DFT results

[LDA] ordered Hf0.5Zr0.5Se1.75Te0.25 in Pm, +1.5% uniaxial strain along [100]: theoretical energy band gap = 0.00 eV
[RS-DDH] PbZn5S5Se in P3m1, on the lattice of HgZn5S5Se: theoretical energy band gap = 1.85 eV
[r2SCAN] BaAg2SiSe4 in I-42m: theoretical energy band gap = 0.72 eV [experiment: band gap 1.83 eV (tetragonal)]
[HSE06+D3(BJ)] VMo3S7Se in Cm, on the lattice of TaMo3S7Se: theoretical energy band gap = 0.00 eV
[HSE06] Sr2CPNIBr in Pm: theoretical energy band gap = 3.78 eV
[r2SCAN] Li2TiF6 in P42/mnm, +0.8% biaxial strain in the (100) plane: theoretical energy band gap = 5.05 eV
[DD-RSH-CAM+SOC] ordered Ba1.5Sr0.5GeO3 in P-3m1: theoretical energy band gap = 3.91 eV
[r2SCAN+rVV10] TaNb2Mo8 in C2/m: theoretical energy band gap = 0.00 eV
[HSE06] gahnite (ZnAl2O4), +4.5% shear strain between [001] and [110]: theoretical energy band gap = 5.73 eV
[HSE06] HgAl2Po4 in I-4, +1% biaxial strain in the (001) plane: theoretical energy band gap = 0.85 eV
[HSE06] ZnSnSb2 in I-42d, +3% uniaxial strain along [100]: theoretical energy band gap = 0.36 eV [experiment: unstrained ZnSnSb2 (chalcopyrite, I-42d): band gap 0.4 eV (298 K)]
[HSE06] hexagonal La2O2S in P-3m1, -2% uniaxial strain along [1-100]: theoretical energy band gap = 4.01 eV
[LDA] Cd4OTe3 in P3m1: theoretical energy band gap = 0.00 eV
[PBEsol+DMFT] Ag2CoGeSe4 in Pmn21 (remark: not the ground state): theoretical energy band gap = 0.48 eV
[HSE06+D3(BJ)] W3ZrS7Te in P3m1: theoretical energy band gap = 0.00 eV
[r2SCAN+rVV10] 2H-MoTe2 in P63/mmc: theoretical energy band gap = 0.87 eV [experiment: band gap 1.0 eV (2H, bulk, indirect)]
[HSE06] pyrochlore La2Sn2O7, +2.25% shear strain between [001] and [110]: theoretical energy band gap = 4.48 eV [experiment: unstrained La2Sn2O7 (pyrochlore, Fd-3m): band gap 4.3 eV]
[r2SCAN] PbCu3S2Se2 in Fmm2: theoretical energy band gap = 0.00 eV
[PBEsol] Sn3Pb3STe5 in Cm, -0.8% biaxial strain in the (001) plane (remark: doubtful: the gap is so narrow that the bands may be crossed or inverted): theoretical energy band gap = 0.06 eV
[LDA] YScGe2O7 in C2: theoretical energy band gap = 4.02 eV
[HSE06] Ag4CuAuV2Te8 in I-4m2: theoretical energy band gap = 1.19 eV
[HSE06] Ca4AsS2Cl in I4/mmm: theoretical energy band gap = 2.28 eV
[PBEsol] Sc4IrAu2Zn in R-3m, on the lattice of Sc4IrCu2Zn: theoretical energy band gap = 0.00 eV
[HSE03] SrCa3Ru2Ga2 in Cm, +3.38% shear strain between [010] and [100]: theoretical energy band gap = 0.00 eV
[MS1] Kr in P63/mmc: theoretical energy band gap = 8.11 eV [experiment: Kr (solid, Fm-3m): band gap 11.7 eV (from Wannier series limit, n=2 and 3 lines, optical exciton series)]
[HSE06+D3(BJ)] SAsF3 in Pnma: theoretical energy band gap = 3.62 eV
[PBEsol] RuCo2Ni in Cm, +1.5% biaxial strain in the (010) plane: theoretical energy band gap = 0.00 eV
[HSE06] Sn5C in Fmmm: theoretical energy band gap = 0.00 eV
[HSE12s] Hf4TiMo in Amm2, at 4 GPa: theoretical energy band gap = 0.00 eV
[optB88-vdW] Y6N5F in C2/m, +2% biaxial strain in the (001) plane: theoretical energy band gap = 0.00 eV
[PBEsol] Ba3MgTa2Se9 in P-3m1: theoretical energy band gap = 0.00 eV
[DD-RSH-CAM] Rb2I3Br in C2/m: theoretical energy band gap = 4.25 eV